r²SCAN+rVV10 predicts that AlCl3 adsorbed on zinc-blende ZnS(110), with one H2S for each top Zn, a third of them split into SH and H (coverage 0.82 per nm², intact) has a shortest bond from adsorbate Al to surface S of 2.33 Å, a shortest hydrogen bond (S-H···Cl, from the surface's H to the acceptor) of 2.30 Å and a largest change in Al-Cl bond length on adsorption of 0.087 Å.

r²SCAN+rVV10 predicts that AlMe2Cl adsorbed on Ge(100)-(2×1), with one SH and one H on each dimer, and every SH on the same side of the row (molecular adsorbate, areal density 0.78 nm⁻²) has a shortest bond from adsorbate Al to surface S of 2.46 Å, a shortest hydrogen bond (S-H···Cl, from the surface's H to the acceptor) of 2.35 Å, a largest change in Al-Cl bond length on adsorption of 0.078 Å and a largest change in Al-C bond length on adsorption of 0.024 Å.

r²SCAN+rVV10 predicts that AlCl3 adsorbed on a free monolayer of MoS2 (coverage 0.72 per nm², intact) has a shortest bond from adsorbate Al to surface S of 2.52 Å and a largest change in Al-Cl bond length on adsorption of 0.031 Å.

r²SCAN+rVV10 predicts that AlCl3(ads) on freestanding ML-WS2 (molecular adsorbate, areal density 0.72 nm⁻²) has a shortest bond from adsorbate Al to surface S of 2.58 Å and a largest change in Al-Cl bond length on adsorption of 0.028 Å.